1. α-cristobalite SiO2(101) surface with 4.9 single silanol groups per nm², band of the C-H stretch of CH bonded to two C and Ru (the lower in wavenumber of 2 such; 3 modes per cell) at the reacting site after the step Ru(chd)(CO)3 → Ru(chd)(CO)2* + CO (chd = 1,3-cyclohexadiene), 1.6 nm² cell: PBEsol (remark: not checked against measurements; the product may have lower forms) per-cell infrared absorption intensity for light polarized normal to the surface 7.8 km/mol